DFT results

[r2SCAN+U] CuZrTiO5 in P212121: zz component of the Cu electric-field-gradient tensor in its principal axis system = -11.6 ×10²¹ V/m², (Vxx − Vyy)/Vzz at the Cu site = 0.19, size of the Cu NMR quadrupolar coupling CQ = 61.8 MHz, highest zero-field quadrupole resonance frequency of the Cu nuclei = 31.1 MHz, zz component of the Zr electric-field-gradient tensor in its principal axis system = 5.73 ×10²¹ V/m², (Vxx − Vyy)/Vzz at the Zr site = 0.32
[DFT (r2SCAN)] CuMg₅O₆ in C2/m: zz component of the Cu electric-field-gradient tensor in its principal axis system = -20.7 ×10²¹ V/m², (Vxx − Vyy)/Vzz at the Cu site = 0.02, size of the Cu NMR quadrupolar coupling CQ = 110 MHz, highest zero-field quadrupole resonance frequency of the Cu nuclei = 55.1 MHz
[DFT (r2SCAN)] lithium dysprosium tetraphosphate in C2/c: zz component of the Li electric-field-gradient tensor in its principal axis system = -0.172 ×10²¹ V/m², (Vxx − Vyy)/Vzz at the Li site = 0.29, size of the Li NMR quadrupolar coupling CQ = 0.166 MHz, highest zero-field quadrupole resonance frequency of the Li nuclei = 0.084 MHz
[DFT (r2SCAN)] TaCoPd in Cmcm: zz component of the Ta electric-field-gradient tensor in its principal axis system = -3.12 ×10²¹ V/m², (Vxx − Vyy)/Vzz at the Ta site = 0.16, size of the Ta NMR quadrupolar coupling CQ = 239 MHz, highest zero-field quadrupole resonance frequency of the Ta nuclei = 51.1 MHz, zz component of the Co electric-field-gradient tensor in its principal axis system = 3.95 ×10²¹ V/m², (Vxx − Vyy)/Vzz at the Co site = 0.97
[r2SCAN+rVV10] C₃₂H₂₀Cl₄F₆N₄NiS₂ in P1̄: zz component of the Ni electric-field-gradient tensor in its principal axis system = -3.85 ×10²¹ V/m², (Vxx − Vyy)/Vzz at the Ni site = 0.09, size of the Ni NMR quadrupolar coupling CQ = 15.1 MHz, highest zero-field quadrupole resonance frequency of the Ni nuclei = 7.55 MHz, zz component of the S electric-field-gradient tensor in its principal axis system = -17.2 ×10²¹ V/m², (Vxx − Vyy)/Vzz at the S site = 0.23
[DFT (r2SCAN)] ZrFe₄Ni in F4̄3m: zz component of the Zr electric-field-gradient tensor in its principal axis system = 0.00 ×10²¹ V/m², zz component of the Fe electric-field-gradient tensor in its principal axis system = -6.26 ×10²¹ V/m², (Vxx − Vyy)/Vzz at the Fe site = 0.00, zz component of the Ni electric-field-gradient tensor in its principal axis system = 0.00 ×10²¹ V/m²
[DFT (r2SCAN)] Zr₆RuN in P1̄: zz component of the Ru electric-field-gradient tensor in its principal axis system = 13.1 ×10²¹ V/m², (Vxx − Vyy)/Vzz at the Ru site = 0.06, size of the Ru NMR quadrupolar coupling CQ = 146 MHz, highest zero-field quadrupole resonance frequency of the Ru nuclei = 43.8 MHz, zz component of the N electric-field-gradient tensor in its principal axis system = 1.38 ×10²¹ V/m², (Vxx − Vyy)/Vzz at the N site = 0.95
[DFT (r2SCAN)] Ni9Ga2Ge in P4/mmm: zz component of the Ga electric-field-gradient tensor in its principal axis system = -0.03 ×10²¹ V/m², zz component of the Ge electric-field-gradient tensor in its principal axis system = 0.26 ×10²¹ V/m², (Vxx − Vyy)/Vzz at the Ge site = 0.00, size of the Ge NMR quadrupolar coupling CQ = 1.25 MHz, highest zero-field quadrupole resonance frequency of the Ge nuclei = 0.208 MHz
[DFT (r2SCAN)] YSc(BO₃)₂ in R3̄: zz component of the Y electric-field-gradient tensor in its principal axis system = -5.02 ×10²¹ V/m², (Vxx − Vyy)/Vzz at the Y site = 0.00, zz component of the Sc electric-field-gradient tensor in its principal axis system = -1.64 ×10²¹ V/m², (Vxx − Vyy)/Vzz at the Sc site = 0.00, size of the Sc NMR quadrupolar coupling CQ = 8.72 MHz, highest zero-field quadrupole resonance frequency of the Sc nuclei = 1.87 MHz
[DFT (r2SCAN)] Ag6InAl in P4/mmm: zz component of the In electric-field-gradient tensor in its principal axis system = 1.40 ×10²¹ V/m², (Vxx − Vyy)/Vzz at the In site = 0.00, size of the In NMR quadrupolar coupling CQ = 26.2 MHz, highest zero-field quadrupole resonance frequency of the In nuclei = 4.37 MHz, zz component of the Al electric-field-gradient tensor in its principal axis system = 0.08 ×10²¹ V/m², (Vxx − Vyy)/Vzz at the Al site = 0.00
[DFT (r2SCAN)] Ag₂ZnGa in P4/mmm: zz component of the Ag electric-field-gradient tensor in its principal axis system = -1.11 ×10²¹ V/m², (Vxx − Vyy)/Vzz at the Ag site = 0.00, zz component of the Zn electric-field-gradient tensor in its principal axis system = 1.26 ×10²¹ V/m², (Vxx − Vyy)/Vzz at the Zn site = 0.00, size of the Zn NMR quadrupolar coupling CQ = 3.71 MHz, highest zero-field quadrupole resonance frequency of the Zn nuclei = 1.11 MHz
[DFT (r2SCAN)] Ca₂Au₇Sn₂ in C2/m: zz component of the Ca electric-field-gradient tensor in its principal axis system = 3.31 ×10²¹ V/m², (Vxx − Vyy)/Vzz at the Ca site = 0.37, size of the Ca NMR quadrupolar coupling CQ = 3.27 MHz, highest zero-field quadrupole resonance frequency of the Ca nuclei = 0.690 MHz, zz component of the Sn electric-field-gradient tensor in its principal axis system = 22.2 ×10²¹ V/m², (Vxx − Vyy)/Vzz at the Sn site = 0.11
[DFT (r2SCAN)] MoFe₂Ge₃ in Pmc2₁: zz component of the Mo electric-field-gradient tensor in its principal axis system = -2.63 ×10²¹ V/m², (Vxx − Vyy)/Vzz at the Mo site = 0.49, size of the Mo NMR quadrupolar coupling CQ = 1.40 MHz, highest zero-field quadrupole resonance frequency of the Mo nuclei = 0.403 MHz
[DFT (r2SCAN)] NaAg(BF₄)₂ in R3̄: zz component of the B electric-field-gradient tensor in its principal axis system = -0.061 ×10²¹ V/m², (Vxx − Vyy)/Vzz at the B site = 0.00, size of the B NMR quadrupolar coupling CQ = 0.060 MHz, highest zero-field quadrupole resonance frequency of the B nuclei = 0.030 MHz
[r2SCAN+rVV10] TlAg5Te4 in Immm: zz component of the Tl electric-field-gradient tensor in its principal axis system = -2.02 ×10²¹ V/m², (Vxx − Vyy)/Vzz at the Tl site = 0.68
[DFT (r2SCAN)] ordered Cs₀.₅Rb₀.₅PbF₃ in Amm2: zz component of the Cs electric-field-gradient tensor in its principal axis system = 9.57 ×10²¹ V/m², (Vxx − Vyy)/Vzz at the Cs site = 0.47, size of the Cs NMR quadrupolar coupling CQ = 0.793 MHz, highest zero-field quadrupole resonance frequency of the Cs nuclei = 0.166 MHz, zz component of the Rb electric-field-gradient tensor in its principal axis system = 5.45 ×10²¹ V/m², (Vxx − Vyy)/Vzz at the Rb site = 0.10
[DFT (r2SCAN)] Mg₈In₃Bi₂ in Cmmm: zz component of the Bi electric-field-gradient tensor in its principal axis system = 14.1 ×10²¹ V/m², (Vxx − Vyy)/Vzz at the Bi site = 0.72, size of the Bi NMR quadrupolar coupling CQ = 144 MHz, highest zero-field quadrupole resonance frequency of the Bi nuclei = 22.9 MHz
[r2SCAN+rVV10] ThNAt in P4/nmm: zz component of the Th electric-field-gradient tensor in its principal axis system = 35.8 ×10²¹ V/m², (Vxx − Vyy)/Vzz at the Th site = 0.00, size of the Th NMR quadrupolar coupling CQ = 2696 MHz, highest zero-field quadrupole resonance frequency of the Th nuclei = 809 MHz, zz component of the N electric-field-gradient tensor in its principal axis system = 0.69 ×10²¹ V/m², (Vxx − Vyy)/Vzz at the N site = 0.00
[DFT (r2SCAN)] AgCuOS in P21/m: zz component of the Ag electric-field-gradient tensor in its principal axis system = 3.39 ×10²¹ V/m², (Vxx − Vyy)/Vzz at the Ag site = 0.32, zz component of the Cu electric-field-gradient tensor in its principal axis system = 7.56 ×10²¹ V/m², (Vxx − Vyy)/Vzz at the Cu site = 0.98, size of the Cu NMR quadrupolar coupling CQ = 40.2 MHz, highest zero-field quadrupole resonance frequency of the Cu nuclei = 23.1 MHz
[r2SCAN+rVV10] SnBi₂As₃ in I4/mmm: zz component of the Sn electric-field-gradient tensor in its principal axis system = -1.65 ×10²¹ V/m², (Vxx − Vyy)/Vzz at the Sn site = 0.00, zz component of the Bi electric-field-gradient tensor in its principal axis system = -2.92 ×10²¹ V/m², (Vxx − Vyy)/Vzz at the Bi site = 0.00, size of the Bi NMR quadrupolar coupling CQ = 29.8 MHz, highest zero-field quadrupole resonance frequency of the Bi nuclei = 4.96 MHz
[DFT (r2SCAN)] Pt7InBi2P2 in I4/mmm: zz component of the In electric-field-gradient tensor in its principal axis system = 2.72 ×10²¹ V/m², (Vxx − Vyy)/Vzz at the In site = 0.00, size of the In NMR quadrupolar coupling CQ = 50.8 MHz, highest zero-field quadrupole resonance frequency of the In nuclei = 8.46 MHz, zz component of the Bi electric-field-gradient tensor in its principal axis system = -21.8 ×10²¹ V/m², (Vxx − Vyy)/Vzz at the Bi site = 0.00
[DFT (r2SCAN)] Y₂IrInC in P4/mmm: zz component of the C electric-field-gradient tensor in its principal axis system = -3.28 ×10²¹ V/m², (Vxx − Vyy)/Vzz at the C site = 0.00
[DFT (r2SCAN)] Ca₂Au₂Sn in P4/mbm: zz component of the Ca electric-field-gradient tensor in its principal axis system = 1.85 ×10²¹ V/m², (Vxx − Vyy)/Vzz at the Ca site = 0.11, size of the Ca NMR quadrupolar coupling CQ = 1.82 MHz, highest zero-field quadrupole resonance frequency of the Ca nuclei = 0.390 MHz, zz component of the Sn electric-field-gradient tensor in its principal axis system = 5.91 ×10²¹ V/m², (Vxx − Vyy)/Vzz at the Sn site = 0.00
[DFT (r2SCAN)] AgAl₇ in R3̄m: zz component of the Ag electric-field-gradient tensor in its principal axis system = 0.95 ×10²¹ V/m², (Vxx − Vyy)/Vzz at the Ag site = 0.00